When Pt2PdNiSi4 (Pm) (+2% uniaxial strain along [001]) is calculated with GGA-PBE, the density of states within about 0.2 eV of the Fermi level is 0.330 states/eV per atom, the energy relative to the unstrained cell is 2.663 meV/atom and the uniaxial stress, positive in tension is 2.768 GPa.

We ran MS2 on LiZr2S4 (C2/m) (-3.6% equibiaxial strain in (100), other strain components zero) and found that its computed band gap is 0.0 eV.

When ZrGe3Si2N8 (C2) (biaxial ε_∥ = +1.5%, (001) plane) is calculated with GGA-PBEsol, the longest distance from Zr to its first shell of neighbours is 2.052 Å and the strain normal to the (001) plane is -0.872 %.

When AlB2N3 (Imm2) (+2.25% shear strain between [010] and [001]) is calculated with PBE+D3(BJ), the mean electron mass is 0.41 m_e.

We ran PBE+U on K2AgFeF6 (Fm-3m) (+2% uniaxial strain along [111]) (remark: not the ground state) and found that its largest spin moment on one atom is 4.342 μB.

We ran CHGNet 0.3.0 (machine-learned potential) on W3Mo4 (Fmmm) (biaxial ε_∥ = -1.6%, (001) plane) and found that its energy relative to the unstrained cell is 7.006 meV/atom and its mean in-plane stress, positive in tension is -4.419 GPa.

When HfTi2VS8 (P2/m) is calculated with GGA-PBE, the net moment is 0.1 μB/atom.

When A15 Nb3Al (Pm-3n) (-3% biaxial strain in the (001) plane, other dimensions held) is calculated with GGA-PBEsol, the density of states within about 0.2 eV of the Fermi level is 1.206 states/eV per atom, the energy relative to the unstrained cell is 39.33 meV/atom and the mean in-plane stress, positive in tension is -13.82 GPa.

When Al3As2Sb (I-4m2) (Imm2 configuration) is calculated with SevenNet-l3i5 (machine-learned potential), the energy relative to the I-4m2 order is 0.000 meV/atom.

We ran PET-OMat-S (machine-learned potential) on SnSi5C6 (P3m1) and found that its shear modulus (Hill average) is 151.4 GPa, its Young's modulus (Hill average) is 355.9 GPa, its elastic constant C11 is 394.1 GPa, its elastic constant C12 is 85.51 GPa, its elastic constant C13 is 54.32 GPa and its elastic constant C33 is 471.0 GPa.

We ran GGA-PBEsol on NiIn2S4 (Fd-3m) and found that its energy of formation is -0.4 eV/atom.

We ran PET-OMat-S+D3(BJ) (machine-learned potential) on AlBNP (P-6m2) (biaxial ε_∥ = +0.75%, (0001) plane) (remark: without LO-TO splitting) and found that its top optical phonon is 1004 cm-1.

We ran r²SCAN on Mg2Cu (P6222) (-1% uniaxial strain along [1-100]) and found that its lattice constant a is 5.186 Å, its lattice constant c is 13.52 Å, its density is 3.526 g/cm³, its mean distance to the nearest neighbour is 2.667 Å, its shortest distance from Cu to its first shell of neighbours is 2.593 Å and its longest distance from Cu to its first shell of neighbours is 2.721 Å.

We ran GGA-PBE on FeCoPtNi (P4mm) and found that its density of states within about 0.2 eV of the Fermi level is 0.894 states/eV per atom, its mean Fermi velocity is 2.683 10⁵ m/s, its spin polarisation near the Fermi level is -63.36 % and its largest spin moment on one atom is 2.812 μB.

We ran SevenNet-l3i5+D3(BJ) (machine-learned potential) on HfSSe (P3m1) (remark: without LO-TO splitting) and found that its top optical phonon is 319 cm-1.

We ran SevenNet-l3i5 (machine-learned potential) on Y2TaNbO8 (C2) (biaxial ε_∥ = +2%, (001) plane) and found that its energy relative to the unstrained cell is 5.082 meV/atom and its mean in-plane stress, positive in tension is 2.860 GPa.